BaRhSbO6 [P-31c] by PBEsol+DMFT -> maximum long-time d-shell magnetic moment in the paramagnetic phase 1.343 μB, maximum instantaneous local moment of a d shell 1.852 μB
zirconium nickel silicide (ZrNi2Si2) [No. 139] by PBEsol+DMFT -> maximum long-time d-shell magnetic moment in the paramagnetic phase 0.060 μB, maximum instantaneous local moment of a d shell 0.966 μB, effective mass enhancement 1.145
magnesium vanadium antimonide (Mg2VSb3) [No. 63] by PBEsol+DMFT -> maximum long-time d-shell magnetic moment in the paramagnetic phase 0.654 μB, maximum instantaneous local moment of a d shell 2.144 μB, effective mass enhancement 1.439
intermetallic Mn2CdGa [No. 123] by PBEsol+DMFT -> maximum long-time d-shell magnetic moment in the paramagnetic phase 3.114 μB, maximum instantaneous local moment of a d shell 3.347 μB